{"compound": "monoclinic K1 Na1 S4 Sc1 Y1", "space_group": "P2/m", "method": "DFT-PBEsol", "remark": "doubtful", "electron effective mass m* [m_0]": 0.64}
{"compound": "orthorhombic Al2 As3 Ga1", "space_group": "C222_1", "method": "rMGGAC", "remark": "doubtful", "electron effective mass m* [m_0]": 0.36}
{"compound": "rhombohedral Cs1 Ir1 Se2", "space_group": "R-3m", "method": "DFT-r2SCAN", "electron effective mass m* [m_0]": 0.34}
{"compound": "TiAuAl", "space_group": "F-43m", "method": "DFT-PBEsol", "electron effective mass m* [m_0]": 0.60}
{"compound": "Ba2Ca2BiTe2Br", "space_group": "I4/mmm", "method": "DFT (LDA)", "electron effective mass m* [m_0]": 0.36}
{"compound": "rhombohedral ordered Mg0.6Zn0.4S0.6Se0.4", "space_group": "R3m", "method": "DFT-HSE06", "electron effective mass m* [m_0]": 0.19}
{"compound": "Mg3HgZn4Te8", "space_group": "P3m1", "method": "DFT-HSE06", "electron effective mass m* [m_0]": 0.13}
{"compound": "rhombohedral Ag1 Br1 Cs2", "space_group": "R3m", "method": "DFT-PBEsol", "electron effective mass m* [m_0]": 0.37}
{"compound": "monoclinic Hf1 S6 Ti1 Zr1", "space_group": "Cm", "method": "r²SCAN+D3(BJ)", "remark": "doubtful", "electron effective mass m* [m_0]": 0.78}
{"compound": "AlSbSiS", "space_group": "P3m1", "method": "TASK", "electron effective mass m* [m_0]": 0.53}
{"compound": "triclinic Cs1 K3 Rb2 S2 Se3 Te1", "space_group": "P1", "method": "vdW-DF3-opt1", "electron effective mass m* [m_0]": 0.36}
{"compound": "tetragonal Cl1 Sb1 Sr4 Te2", "space_group": "I4/mmm", "method": "rVV10", "remark": "doubtful", "electron effective mass m* [m_0]": 0.37}